Simulation summary

| Compound | Symmetry | Case | Functional | Bader charge on a single O atom at 4.7 Å from the defect centre [e] | Bader charge on a single Hf atom at 4.9 Å from the defect centre [e] | Bader charge on a single O atom at 5.7 Å from the defect centre [e] |
|---|---|---|---|---|---|---|
| monoclinic HfO2 | P21/c | In on Hf's site next to S on O's site, charge +3, on the O site with 4 Hf at 2.14 to 2.25 Å | r²SCAN | -1.28 | 2.67 | -1.33 |